DFT results

Calculations on a Si vacancy near the interface of SiO2 on 4H-SiC(11-20) (on the 4H-SiC side, 6.8 Å from interface 2, site with 4 C nearest neighbors) with HSE06 hybrid DFT (remark: one site in one model; one charge is only metastable; this method missed its lab check) yield a vertical charge transition level (charge -3 to -4) above the valence-band maximum of 4H-SiC of 3.65 eV, a Franck-Condon relaxation energy in charge state -4 after the vertical transition from -3 of 0.41 eV, a vertical charge transition level (charge -4 to -3) above the valence-band maximum of 4H-SiC of 2.85 eV, a Franck-Condon relaxation energy in charge state -3 after the vertical transition from -4 of 0.38 eV and a mass-weighted displacement ΔQ between charge states -3 and -4 of 0.8 amu^½ Å.